ZnMgO2, thin (010)-oriented layer, approximately 11 Å in thickness, {10-10}-oriented in the parent hexagonal frame, tin in place of the outermost magnesium by PW91 => calculated minimum direct band gap 2.410 eV
zinc-blende ZnSe(1 1 0) [#216], 17.9 Å thick by HSEsol => calculated minimum direct band gap 2.632 eV [measured: bulk ZnSe (F-43m): band gap 2.6 eV (0 K)]